formula, space group, theory, remark, bulk modulus B_0 [GPa]
AuZnH2, No. 123, PET-OMAD-S (machine-learned potential), doubtful: it relaxed to a cell whose proportions differ from the given one's by over 8%, 56